At the r2SCAN on r2SCAN+rVV10 geometries level, a C atom (in C2H5F4W; bonded to 2 H, C and W) of the adsorbed product of the step O-WF5* + BEt3 → O-WEtF4* + BEt2F (earlier: WF6 binds at O-H and loses F as HF) on (101) surface of α-cristobalite SiO$_{2}$ with a single-silanol density of 4.9 nm⁻² (0.61 nm⁻² coverage) (remark: the product may have lower forms) shows a Bader charge of C (ground state) of -0.35 e, a Bader charge of C (with the core hole, counting its charge) of -1.20 e and an adsorbate's gain of Bader electrons with the core hole (which overstates the charge transfer) of 0.14.
According to r2SCAN on r2SCAN+rVV10 geometries, a C atom (bonded to 2 C and N) of intact adsorbed aniline on (0001) face of ruthenium with 25% of its hcp hollows filled by oxygen in a 2×2 superstructure (0.99 nm⁻² coverage) has a Bader charge of C (ground state) of 0.21 e, a Bader charge of C (with the core hole, counting its charge) of -0.89 e and an adsorbate's gain of Bader electrons with the core hole (which overstates the charge transfer) of 0.54.